Simulation summary

rev-vdW-DF2//r2SCAN+rVV10 run on pristine W(110), reaction C4H11OSi* → CH3* + C3H8OSi* at a full inhibitor layer of methoxytrimethylsilane (bound by SiMe3(OMe) → SiC4H11O* + ½ H2; 2.7 per nm²), simulation cell cross-section 1.48 nm² (remark: r2SCAN+rVV10 missed its lab check on layers' densities and losses; other bonds change too; some of the layer's molecules broke further as it was packed) finished: activation energy = 1.06 eV
r2SCAN ΔSCF on r2SCAN+rVV10 geometries run on bare monoclinic HfO2(001), O atom (bonded to C, and to Hf of the surface) of intact adsorbed acetic acid, coverage 0.95 per nm² (remark: its lab check passed, but had no case like this; the surface is metastable, as it has a lower form; at best metastable, as a reacted form is lower; a bond of the surface opens) finished: O 1s core-level binding energy (CLBE, from the surface's pre-adsorption vacuum level, aligned to one measured peak) = 537.28 eV, O 1s chemical shift referenced to the substrate's own O 1s line = 1.23 eV, O 1s CLS in the initial-state approximation, relative to the substrate peak = 0.36 eV, final-state relaxation term in BE(O 1s) − BE(substrate O 1s) = 0.87 eV
HSE06 ΔSCF on r2SCAN+rVV10 geometries run on bare α-Al₂O₃ (0001) substrate, surface Al atom (bonded to 3 O, and to F of the adsorbate; 0.5 Å above the adsorbate-free surface's top heavy atom) beside reacted MoF6 (split into F4Mo (on Al and O) and 2 × F (on Al)), at a coverage of 0.73/nm² (remark: its lab check passed, but had no case like this; its calibration, in a metal, may not carry over; other products may be lower) finished: Al 2p3/2 core-level binding energy (CLBE, from the surface's pre-adsorption vacuum level, aligned to one measured peak) = 78.41 eV
scalar-relativistic Hartree-Fock run on Cl + Ga system (two neutral atoms in free space), lowest-energy state found, with respect to the isolated atoms (remark: not checked against measurements) finished: interaction energy at a separation of 0.5 Å = 1033.7 eV, interaction energy at a separation of 0.6 Å = 564.7 eV, interaction energy at a separation of 0.7 Å = 318.5 eV, interaction energy at a separation of 0.8 Å = 191.9 eV, interaction energy at a separation of 0.9 Å = 122.3 eV, interaction energy at a separation of 1 Å = 80.41 eV
scalar-relativistic PBE0 run on an isolated pair of neutral V and Os atoms, lowest electronic state found, head-on collision, by centre-of-mass energy (remark: not checked against measurements) finished: r_min(E = 300 eV) = 0.841 angstrom, r_min(E = 1000 eV) = 0.632 angstrom, r_min(E = 3000 eV) = 0.4542 angstrom
RPBE on r2SCAN+rVV10 geometries run on single Cu atom on free-standing ML 1H-MoS₂ with a pair of nearest-neighbour vacant S columns (remark: not checked against measurements; leaving the opening costs more) finished: energy barrier for passing through the monolayer from the landing site = 1.90 eV
RPBE//rev-vdW-DF2 run on cyclo[C(CH)CCCCHCH]_ads → cyclo[C(C)CCCCHCH]_ads + H_ads at the ruthenium (101̄5) surface finished: reaction barrier measured from the adsorbed reactant = 0.57 eV
r2SCAN+rVV10 run on single Cu atom on S-deficient freestanding monolayer 1H-WS₂, two neighbouring S atoms removed from the top surface, in its adsorbed configuration, reached from the upper face finished: QB(Cu) = 0.07 e, Hirshfeld spin moment of Cu = 0.09 Bohr magnetons, net magnetic moment (spin) = 1 Bohr magnetons, shortest Cu–W distance d_min = 2.55 angstrom
r2SCAN+rVV10 run on HCHO adsorbed on bare Co(0001), coverage 1.19 per nm², intact finished: Q_Bader(adsorbate), net = -0.62 e, ΔWF on adsorption = -0.48 eV, modulus of the adsorbate's Hirshfeld-projected spin magnetic moment = 0.02 Bohr magnetons
r2SCAN+rVV10 run on zinc blende Al0.83Sc0.17N with Gd on 16.7% of the cation sites, stress-free, one quasi-random Al32Sc8Gd8N48 cell finished: average effective coordination number of Al = 4.0, mean Al bond length = 1.920 angstrom, average effective coordination number of Sc = 4.0, mean Sc bond length = 2.075 angstrom, average effective coordination number of Gd = 4.0, mean Gd bond length = 2.239 angstrom
rev-vdW-DF2 run on α-cristobalite SiO2(101) with 4.9 single silanols per nm², band of the O-H stretch of OH bonded to Si (2 modes per cell) at the reacting site before the step Hf-O-H* + HfCl4 → Hf-O-HfCl3* + HCl (earlier: HfCl4 binds at O-H and loses Cl as HCl, then H2O replaces the grafted group's Cl with OH, releasing HCl (three times)), 1.6 nm² cell finished: average length of the stretching bonds = 0.975 angstrom
r2SCAN+rVV10 run on H₂O adsorbate on Si(111) with a complete Si–H termination layer, intact molecule, surface coverage 0.87 nm^-2 finished: Q_Bader(adsorbate), net = -0.01 e, vacuum-level change caused by the adsorbate = 0.02 eV
transition-state theory on RPBE//r2SCAN+rVV10 run on 2×1-reconstructed Ge(001), otherwise H-terminated, reaction SiH3CH3(g) → SiH2CH3* + H* (dissociative adsorption) at the two atoms of one dimer (bare Ge and bare Ge), periodic surface cell, 2.56 nm² (remark: r2SCAN+rVV10 missed its lab check on barriers) finished: common logarithm of the barrier-crossing frequency per free site, in s⁻¹, from the gas at 1 Torr and 300 °C = -4.9, common logarithm of the barrier-crossing frequency per free site, in s⁻¹, from the gas at 1 Torr and 400 °C = -3.9, common logarithm of the barrier-crossing frequency per free site, in s⁻¹, from the gas at 1 Torr and 500 °C = -3.1
PBE0-D3(BJ)/SMD//B3LYP-D4 with no outer waters run on aqueous conversion of [Hf(HPO4)(H2O)6]²⁺ (dodecahedral, singlet, ligand bound by 2 phosphoryl O, protonated at phosphoryl O) to [Hf(H2PO4)(OH)(H2O)5]²⁺ (pentagonal bipyramidal, singlet, ligand bound by 1 phosphoryl O, protonated at phosphoryl O ×2), balanced by liquid water; ligand, in any protonation state: phosphate (remark: not checked against measurements) finished: standard Gibbs energy change (ΔG°, 25 °C) = -3.8 kJ/mol
r2SCAN with a full core hole run on a-InGaZnO (In:Ga:Zn = 4:2:3), O atom (neighbours Ga at 1.89 Å (which has 4 O), Ga at 1.92 Å (5 O), In at 2.29 Å (5 O), In at 2.30 Å (6 O)), defect-free, melt-quenched sample 1, broadened by 1 eV, energy scale aligned to the experimental peak of ZnO (remark: such values missed their lab check; a learned potential made the glass) finished: rising-edge energy at 0.25 Mb in the O K-edge absorption spectrum = 532.52 eV, centre of gravity of the oxygen K-edge X-ray absorption spectrum over 528–548 eV = 538.41 eV, E_peak (O K-edge XAS, peak 1 of 3) = 534.3 eV, energy position of oxygen K-edge XANES peak 2 of 3 = 537.4 eV, energy of the 3rd of 3 peaks in the O K-edge XAS spectrum = 539.7 eV
transition-state theory with Eckart tunneling on r2SCAN-D4//ωB97X-D3(BJ) run on homogeneous gas-phase protolytic reaction between TiF₄ and HI producing TiF₃I and HF (remark: the same calculation in ωB97M-V missed its lab check on rates) finished: common logarithm of the high-pressure limiting rate coefficient in cm³ molecule⁻¹ s⁻¹ at 100 °C = -19.9, common logarithm of the high-pressure limiting rate coefficient in cm³ molecule⁻¹ s⁻¹ at 200 °C = -18.3, common logarithm of the high-pressure limiting rate coefficient in cm³ molecule⁻¹ s⁻¹ at 300 °C = -17.3, common logarithm of the high-pressure limiting rate coefficient in cm³ molecule⁻¹ s⁻¹ at 400 °C = -16.6
ωB97X-D3(BJ) run on gaseous LaCp, name: (cyclopentadienyl)lanthanum (remark: a ground state's spin is unsure) finished: ZPVE = 2.265 eV
r2SCAN+rVV10 run on Si₀.₅Ge₀.₅(100)-(2×1) with one H per dimer atom, after taking up 4.9 HCl per nm², 1.23 nm^2 surface supercell (remark: a rebuilt layer, which a real surface needn't reach; one random arrangement of the alloy) finished: mean net atomic charge (Bader) of added H with 1 Si neighbors = -0.67 e, ⟨d(H–Si)⟩ for added H bonded to 1 Si = 1.485 angstrom
r2SCAN+rVV10 run on benzene adsorbed on bare C54-TiSi2(001), intact molecule, surface coverage 0.64 nm^-2 (remark: the thin slab distorts; the surface is metastable, as it has a lower form) finished: shortest bond length between an C atom of the adsorbate and an Ti atom of the surface = 2.77 angstrom
RPBE on r2SCAN+rVV10 geometries run on Ta adatom on freestanding 1H-MoS₂ (monolayer) with one Mo atom substituted by Nb (remark: the same calculation in r2SCAN+rVV10 missed its lab check; a lower state that displaces an atom of the sheet isn't counted) finished: binding strength at the deepest site, measured from the isolated atom (positive if bound) = 4.08 eV, energy relative to an adatom on the pristine sheet at its deepest site = -1.77 eV
DFT (r2SCAN) run on a-InGaZnO (In:Ga:Zn = 2:1:1), In atom (bonded to 5 O; 2.65 Å from the defect) at interstitial H (charge +1; as a hydroxyl; nearest metals In at 2.6 Å, In at 2.7 Å, In at 2.7 Å, Zn at 2.8 Å and Ga at 3.2 Å) (remark: not checked against measurements; a learned potential made the glass; without the cell's charged background, about 0.2 eV higher per unit of positive charge; with the core hole its sign may differ) finished: initial-state In 1s core-level shift (CLS) from the mean In binding energy in the defect-free film = 0.66 eV, initial-state chemical shift of the In 1s XPS binding energy from the same atom's defect-free value = 0.40 eV
DFT (r2SCAN) run on F occupying the oxygen site in a-InGaZnO₄, O position, pre-defect bond distances (Å): 1.85 (Ga), 2.05 (Zn), 2.16 (In), 2.55 (In), EC − EF = 0, ref. ½F₂ and ½O₂ (remark: a learned potential made the glass; not checked against measurements; one site in one model; in a larger cell the conduction band may take its electrons) finished: energy required to form the defect in charge state -1 = 0.65 eV
B2GP-PLYP-D3(BJ)//ωB97X-D3(BJ) run on gaseous FeF2(CO)3⁺, sextet, cation of: tricarbonyldifluoroiron (remark: a ground state's spin is unsure) finished: electronic energy difference E(quartet) − E(sextet) = 0.17 eV
ωB97M-V//ωB97X-D3(BJ) run on the gas-phase ion-pair formation e⁻ + SeMe(SH) → SeMe⁺ + SH⁻ + e⁻ (remark: not checked against measurements) finished: thermochemical threshold Eth(0 K) = 8.95 eV